First-principles data

Compound & Case & Functional & Remark & a-axis high-frequency permittivity ε$_∞$ & High-frequency relative permittivity ε$_∞$ in the b direction & High-frequency dielectric constant along c \\
\hline
perovskite modification of KNbO$_3$ & stress-free, space group R3m, pseudocubic axes a ≤ b ≤ c & PBEsol on r²SCAN+rVV10 geometries & this method missed its lab check; one mode may be slightly unstable & 5.51 & 5.52 & 5.52 \\
rutile TiO$_2$ with 2 Ti replaced by Al and 1 oxygen vacancy in a supercell of 8 formula units & lowest arrangement found, (001) film clamped to the lattice of RuO2, space group Cm, the ideal rutile cell's axes a ≤ b & DFT (PBEsol) & the same calculation in PBEsol on the r2SCAN+rVV10 structure missed its lab check & 5.65 & 5.65 & 6.50 \\
rutile-type TiO$_2$–HfO$_2$ superlattice with (001) interfaces & 2 and 2 cation planes in turn, stress-free, space group I-4, the ideal rutile cell's axes a ≤ b & PBEsol on r²SCAN+rVV10 geometries & this method missed its lab check; functionals give different space groups & 5.87 & 5.87 & 6.59 \\
SrTiO$_3$ (perovskite, 4 f.u. cell, 1 Cd in place of Sr) & stress-free, space group Amm2, pseudocubic axes a ≤ b ≤ c & DFT-LDA & the same calculation in PBEsol on the r2SCAN+rVV10 structure missed its lab check & 6.46 & 6.73 & 6.53 \\
SrTiO$_3$ (perovskite, 8 f.u. cell, 1 Zr in place of Ti) & stress-free, space group R3, pseudocubic axes a ≤ b ≤ c & PBEsol on r²SCAN+rVV10 geometries & this method missed its lab check & 5.81 & 5.81 & 5.81 \\
rutile cell of 8 TiO$_2$ formula units in which zirconium replaces 1 of the titanium atoms & (110) film clamped to the lattice of SnO2, space group Cm, the ideal rutile cell's axes a ≤ b & PBEsol on r²SCAN+rVV10 geometries & this method missed its lab check; functionals give different space groups; for one orientation of the dopants & 6.46 & 6.46 & 7.20 \\
rutile TiO$_2$ with 2 Ti replaced by Ga and 1 oxygen vacancy in a supercell of 8 formula units & lowest arrangement found, (110) film clamped to the lattice of IrO2, space group P1, the ideal rutile cell's axes a ≤ b & r²SCAN+rVV10 & not checked against measurements; for one orientation of the dopants; from finite fields, so perhaps 2-3% low & 5.33 & 5.51 & 6.19 \\
8-formula-unit anatase TiO$_2$ supercell with 6 Sn substituted for Ti & one quasi-random cell, stress-free, space group C2/m, the ideal anatase cell's axes a ≤ b & DFT-LDA & the same calculation in PBEsol on the r2SCAN+rVV10 structure missed its lab check & 4.55 & 4.48 & 4.57 \\
rutile cell of 8 TiO$_2$ formula units in which tin replaces 1 of the titanium atoms & (110) film clamped to the lattice of SnO2, space group Cm, the ideal rutile cell's axes a ≤ b & DFT (PBEsol) & the same calculation in PBEsol on the r2SCAN+rVV10 structure missed its lab check & 6.24 & 6.24 & 6.98 \\
TiO$_2$ in the rutile structure & (110) film strained 50% of the way to the lattice of SnO2, space group Ima2, the ideal rutile cell's axes a ≤ b & DFT-LDA & the same calculation in PBEsol on the r2SCAN+rVV10 structure missed its lab check; its symmetry isn't settled & 7.24 & 7.24 & 7.86 \\
a (110) superlattice of perovskite SrTiO3 and BaTiO3 & 1 and 1 cation planes in turn, stress-free, space group Pm, pseudocubic axes a ≤ b & DFT-LDA & the same calculation in PBEsol on the r2SCAN+rVV10 structure missed its lab check & 6.28 & 6.28 & 6.44 \\
rutile-type TiO$_2$ with 1 N and 1 F substituted on the O sublattice per 16-formula-unit cell & lowest arrangement found, stress-free, space group Fmm2, the ideal rutile cell's axes a ≤ b & PBEsol on r²SCAN+rVV10 geometries & this method missed its lab check & 7.25 & 7.25 & 8.61 \\
rutile TiO$_2$ with 1 Ti replaced by Lu and 1 O by F in a supercell of 8 formula units & lowest arrangement found, stress-free, space group Imm2, the ideal rutile cell's axes a ≤ b & PBEsol on r²SCAN+rVV10 geometries & this method missed its lab check & 6.38 & 6.38 & 7.31 \\
perovskite SrTiO3 with 4 Ca for Sr in 8 formula units & one quasi-random cell, stress-free, space group Pmm2, pseudocubic axes a ≤ b ≤ c & DFT-LDA & the same calculation in PBEsol on the r2SCAN+rVV10 structure missed its lab check & 6.14 & 6.11 & 5.67 \\
perovskite CaZrO3 & (110) film at +2% biaxial strain, space group Pnma, pseudocubic axes a ≤ b & DFT-LDA & the same calculation in PBEsol on the r2SCAN+rVV10 structure missed its lab check & 4.71 & 4.71 & 4.65 \\
rutile-type TiO$_2$ with 1 Dy and 1 Ta substituted on the Ti sublattice per 8-formula-unit cell & lowest arrangement found, stress-free, space group Cm, the ideal rutile cell's axes a ≤ b & DFT-LDA & the same calculation in PBEsol on the r2SCAN+rVV10 structure missed its lab check; its symmetry isn't settled & 6.36 & 6.36 & 7.37 \\
TiO$_2$ in the rutile structure & (100) film strained 25% of the way to the lattice of IrO2, space group P42nm, the ideal rutile cell's axes & DFT (PBEsol) & the same calculation in PBEsol on the r2SCAN+rVV10 structure missed its lab check & 7.39 & 7.37 & 8.47 \\
perovskite modification of LaLuO$_3$ & (001) film at -3% biaxial strain, space group P21/m, pseudocubic axes a ≤ b & DFT-LDA & the same calculation in PBEsol on the r2SCAN+rVV10 structure missed its lab check & 4.76 & 4.55 & 4.82 \\
perovskite SrTiO3 with 2 Y for Sr and 2 Al for Ti in 8 formula units & one quasi-random cell, stress-free, space group P1, pseudocubic axes a ≤ b ≤ c & DFT-LDA & the same calculation in PBEsol on the r2SCAN+rVV10 structure missed its lab check & 5.64 & 5.62 & 5.59 \\
anatase TiO2 with 2 Y for Ti and 2 Cl for O in 8 formula units & lowest arrangement found, stress-free, space group P-1, the ideal anatase cell's axes a ≤ b & PBEsol on r²SCAN+rVV10 geometries & this method missed its lab check; functionals give different forms of the anatase cell & 5.55 & 5.12 & 5.07 \\
rutile cell of 8 TiO$_2$ formula units in which silicon replaces 1 of the titanium atoms & (101) film clamped to the lattice of MoO2, space group P1, the ideal rutile cell's axes & PBEsol on r²SCAN+rVV10 geometries & this method missed its lab check & 5.68 & 5.87 & 7.62 \\
perovskite SrTiO3 with 1 Na for Sr and 1 F for O in 4 formula units & lowest arrangement found, stress-free, space group Cm, pseudocubic axes a ≤ b ≤ c & DFT (PBEsol) & the same calculation in PBEsol on the r2SCAN+rVV10 structure missed its lab check; its symmetry isn't settled & 5.78 & 5.40 & 5.73 \\
perovskite BaTiO3 with 1 Mg for Ti and 2 Ta for Ti in 8 formula units & lowest arrangement found, stress-free, space group Cm, pseudocubic axes a ≤ b ≤ c & DFT (PBEsol) & the same calculation in PBEsol on the r2SCAN+rVV10 structure missed its lab check & 5.51 & 5.51 & 5.51 \\
rocksalt MgO with 8 Mg replaced by Ca in a supercell of 16 formula units & one quasi-random cell, stress-free, space group P1, pseudocubic axes a ≤ b ≤ c & DFT (PBEsol) & the same calculation in PBEsol on the r2SCAN+rVV10 structure missed its lab check & 3.65 & 3.66 & 3.66 \\
perovskite SrTiO3 with 1 Zr for Ti in 4 formula units & (001) film at +1% biaxial strain, space group P1, pseudocubic axes a ≤ b & DFT-LDA & the same calculation in PBEsol on the r2SCAN+rVV10 structure missed its lab check; for one orientation of the dopants & 5.54 & 5.54 & 5.61 \\
anatase TiO$_2$ co-doped with 1 La on Ti and 1 F on O sites per 8 formula units & lowest arrangement found, stress-free, space group Cm, the ideal anatase cell's axes a ≤ b & PBEsol on r²SCAN+rVV10 geometries & this method missed its lab check; functionals give different space groups & 5.70 & 6.28 & 5.76 \\
perovskite modification of CaTiO$_3$ & stress-free, space group Pnma, pseudocubic axes a ≤ b ≤ c & DFT-LDA & the same calculation in PBEsol on the r2SCAN+rVV10 structure missed its lab check & 6.30 & 6.34 & 6.34 \\
anatase-phase TiO$_2$ in which 1 La and 1 P replace Ti atoms in a cell of 8 formula units & lowest arrangement found, stress-free, space group P1, the ideal anatase cell's axes a ≤ b & DFT-LDA & the same calculation in PBEsol on the r2SCAN+rVV10 structure missed its lab check; the anatase cell is probably only metastable; the anatase cell is partly reconstructed & 5.55 & 4.86 & 4.85 \\
perovskite modification of SrTiO$_3$ & (111) film clamped to the lattice of BaSnO3, space group Cc, pseudocubic axes a ≤ b ≤ c & DFT (PBEsol) & the same calculation in PBEsol on the r2SCAN+rVV10 structure missed its lab check & 5.20 & 5.30 & 5.31 \\
Ruddlesden–Popper (RP) compound Sr$_5$Ti$_4$O$_{13}$ & (001) film at -2% biaxial strain, space group Ccce, the ideal Ruddlesden-Popper cell's axes a ≤ b & PBEsol on r²SCAN+rVV10 geometries & this method missed its lab check & 5.92 & 5.92 & 5.60 \\
rocksalt MgO with 1 Mg replaced by Be in a supercell of 16 formula units & (001) film at -2% biaxial strain, space group Cm, pseudocubic axes a ≤ b & PBEsol on r²SCAN+rVV10 geometries & this method missed its lab check & 3.13 & 3.13 & 3.20 \\
SrTiO$_3$ (perovskite, 4 f.u. cell, 3 Ba in place of Sr) & lowest arrangement found, (001) film clamped to the lattice of SrMoO3, space group Pm, pseudocubic axes a ≤ b & PBEsol on r²SCAN+rVV10 geometries & this method missed its lab check; for one orientation of the dopants & 6.12 & 6.12 & 5.86 \\